Simulation summary

F-for-O substitution in amorphous Ga-Zn oxide with 1 Ga to every 1 Zn, Fermi level at the conduction band minimum, against ½F2 and ½O2
functional: HSE06
remark: a learned potential made the glass; not checked against measurements
formation energy standard deviation among defect sites, charge +1: 0.32 eV